DFT results

## PbGe₂SSe₂ (Imm2)
MACE-MPA-0 (machine-learned potential) results
lowest zone-centre optic mode frequency (negative when imaginary): -122.4 cm-1

## C₇H₁₀O₅ (P2₁)
r2SCAN+D3(BJ) results
remark: without LO-TO splitting
highest phonon wavenumber at q = 0 (without LO–TO splitting): 3330 cm-1

## SrCa4Mg (P4/mmm)
r2SCAN results
remark: without LO-TO splitting
highest phonon wavenumber at q = 0 (without LO–TO splitting): 195 cm-1

## GeS₂ (I-42d), under biaxial strain of -1% in the (100) plane
LDA results
electron effective mass m*: 0.62 m_0

## Sr4ZnCdSi4O2S12 (P-4), +3% uniaxial strain along [100]
HSE06 results
lattice constant c: 6.178 Å
ρ: 3.121 g/cm^3
average nearest-neighbour interatomic distance: 2.183 Å
shortest bond length from Si to its first coordination sphere: 1.673 Å
maximum first-shell bond length around silicon: 1.675 Å
average transverse strain: -0.806 %

## NbVO₅ (Cc), uniaxially strained by +3% along [010]
r2SCANh results
computed lowest direct band-gap energy E_dir: 3.243 eV

## Hf3ZrO8 (I-42m), -2% biaxial strain in the (001) plane
r2SCAN results
electron effective mass m*: 1.09 m_0

## ZnHg₆Te₇ (R3m)
SOGGA11-X results
computed lowest direct band-gap energy E_dir: 1.408 eV

## CuAlSe₂ (R3m)
HSE06 results
remark: doubtful: it includes the strain energy of another functional's geometry
formation energy: -0.71 eV/atom

## WZnSi2 (I-4m2)
PBEsol results
ρ: 9.211 g/cm^3
average nearest-neighbour interatomic distance: 2.583 Å
a: 3.653 Å
lattice constant c: 8.252 Å
Si-site bond length averaged over the 12 nearest neighbours: 2.698 Å

## MgHfZnCd (I4/mmm)
r2SCAN results
electronic density of states near the Fermi level (within about 0.4 eV): 0.364 states/eV per atom
relative energy vs. Pmmm ordering: -21.70 meV/atom

## MnS₂ (P-3m1), under biaxial strain of +2.4% in the (0001) plane
rev-vdW-DF2+SOC results
electronic density of states near the Fermi level (within about 0.2 eV): 0.463 states/eV per atom
largest atomic spin magnetic moment: 2.830 Bohr magnetons
largest magnitude of the atomic orbital moment μ_L: 0.002 Bohr magnetons
expt.: unstrained MnS2 (Pa-3): ordered moment 5 μB (for Mn, 4.2 K)